We ran PBEsol on r2SCAN+rVV10 geometries on In in place of Zn at the 180° domain wall on (21-30) in wurtzite ZnO (an IDB* with a kink every 2½ cells, whose step moves those kinks, charge +1, one defect per 89 Å² of wall) (remark: not checked against measurements; uncorrected for its images' field, which can attract the wall) and found that its barrier for the wall to step through the defect (easier direction) is 0.243 eV, its barrier for the wall to step through the defect (harder direction) is 0.245 eV, its highest overall climb for the wall to pass the defect (easier direction) is 0.508 eV and its highest overall climb for the wall to pass the defect (harder direction) is 0.517 eV.